First-principles data

NaCuS (P4/nmm) | LDA | second-order elastic constant C33: 96.49 GPa | second-order elastic constant C44: 30.37 GPa | Voigt-Reuss-Hill Poisson ratio ν_VRH: 0.285 | polycrystalline P-wave velocity: 4.975 km s⁻¹ | isotropic aggregate V_S: 2.729 km s⁻¹ | elastic Debye temperature θ_D: 362.3 K
Zr₃CN (R3c) | LDA | second-order elastic constant C33: 362.2 GPa | second-order elastic constant C44: 109.1 GPa | Voigt-Reuss-Hill Poisson ratio ν_VRH: 0.287 | polycrystalline P-wave velocity: 7.040 km s⁻¹ | isotropic aggregate V_S: 3.845 km s⁻¹ | elastic Debye temperature θ_D: 525.1 K
MoSiC₂ (P3m1) | PBEsol | second-order elastic constant C33: 477.1 GPa | second-order elastic constant C44: 58.77 GPa | Voigt-Reuss-Hill Poisson ratio ν_VRH: 0.340 | polycrystalline P-wave velocity: 7.927 km s⁻¹ | isotropic aggregate V_S: 3.906 km s⁻¹ | elastic Debye temperature θ_D: 581.0 K
BaCdF₄ (R3̄m) | revPBE+D3(BJ) | second-order elastic constant C33: 104.7 GPa | second-order elastic constant C44: 29.08 GPa
rutile WO2 (P42/mnm) | LDA | second-order elastic constant C33: 560.7 GPa | second-order elastic constant C44: 158.0 GPa | Voigt-Reuss-Hill Poisson ratio ν_VRH: 0.293
ordered Sn₀.₅Ge₀.₅C₆ (R3m) | GFN1-xTB (tight binding) | second-order elastic constant C33: 713.8 GPa | second-order elastic constant C44: 94.67 GPa | Voigt-Reuss-Hill Poisson ratio ν_VRH: 0.274 | polycrystalline P-wave velocity: 10.44 km s⁻¹ | isotropic aggregate V_S: 5.826 km s⁻¹ | elastic Debye temperature θ_D: 986.8 K
PbAl₂HfO₆ (P4/mmm) | PBE | second-order elastic constant C33: 311.9 GPa | second-order elastic constant C44: 130.1 GPa | Voigt-Reuss-Hill Poisson ratio ν_VRH: 0.245 | polycrystalline P-wave velocity: 6.394 km s⁻¹ | isotropic aggregate V_S: 3.716 km s⁻¹ | elastic Debye temperature θ_D: 561.8 K
BaCu₂S₂ (I4/mmm) | AM05 | second-order elastic constant C33: 122.4 GPa | second-order elastic constant C44: 33.39 GPa | Voigt-Reuss-Hill Poisson ratio ν_VRH: 0.285 | polycrystalline P-wave velocity: 4.623 km s⁻¹ | isotropic aggregate V_S: 2.536 km s⁻¹ | elastic Debye temperature θ_D: 317.6 K
wurtzite gallium(III) arsenide (P6₃mc) | PBE | second-order elastic constant C33: 136.7 GPa | second-order elastic constant C44: 31.65 GPa | Voigt-Reuss-Hill Poisson ratio ν_VRH: 0.240 | empirical Vickers hardness estimate: 5.864 GPa | polycrystalline P-wave velocity: 4.761 km s⁻¹ | isotropic aggregate V_S: 2.784 km s⁻¹ [measured: GaAs (F-43m): Knoop hardness 750 kgf/mm² (300 K), longitudinal speed of sound 5.2 km/s (293 K), transverse speed of sound 3.35 km/s (300 K); GaAs (sphalerite, F-43m): Poisson's ratio 0.29]
ordered Ga₀.₅Al₀.₅Sb (P4̄m2) | PBE | second-order elastic constant C33: 74.46 GPa | second-order elastic constant C44: 36.21 GPa
HgZn₄As₃ (P4/mmm) | optB88-vdW | second-order elastic constant C33: 29.39 GPa | second-order elastic constant C44: 6.24 GPa | Voigt-Reuss-Hill Poisson ratio ν_VRH: 0.336 | polycrystalline P-wave velocity: 2.542 km s⁻¹ | isotropic aggregate V_S: 1.264 km s⁻¹ | elastic Debye temperature θ_D: 150.1 K
WZrS₂Te₂ (P6̄m2) | r2SCAN+rVV10 | second-order elastic constant C33: 48.09 GPa | second-order elastic constant C44: 14.48 GPa
Al₂AsBi (P3m1), at the lattice parameters of Al₂AsSb | r2SCAN | second-order elastic constant C33: 140.4 GPa | second-order elastic constant C44: 25.60 GPa | Voigt-Reuss-Hill Poisson ratio ν_VRH: 0.292 | polycrystalline P-wave velocity: 4.562 km s⁻¹ | isotropic aggregate V_S: 2.474 km s⁻¹ | elastic Debye temperature θ_D: 277.1 K
MgCd₂Te₃ (P6₃mc) | AM05 | second-order elastic constant C33: 58.56 GPa | second-order elastic constant C44: 9.93 GPa | Voigt-Reuss-Hill Poisson ratio ν_VRH: 0.347 | polycrystalline P-wave velocity: 3.212 km s⁻¹ | isotropic aggregate V_S: 1.555 km s⁻¹ | elastic Debye temperature θ_D: 159.2 K
YPtSn₂ (P4/mmm) | PBE | second-order elastic constant C33: 115.3 GPa | second-order elastic constant C44: 31.15 GPa | Voigt-Reuss-Hill Poisson ratio ν_VRH: 0.370 | polycrystalline P-wave velocity: 3.508 km s⁻¹ | isotropic aggregate V_S: 1.591 km s⁻¹ | elastic Debye temperature θ_D: 188.9 K
InGa₂N₃ (P6₃mc) | PBEsol | second-order elastic constant C33: 335.2 GPa | second-order elastic constant C44: 66.33 GPa | Voigt-Reuss-Hill Poisson ratio ν_VRH: 0.289 | empirical Vickers hardness estimate: 12.15 GPa | polycrystalline P-wave velocity: 6.481 km s⁻¹ | isotropic aggregate V_S: 3.530 km s⁻¹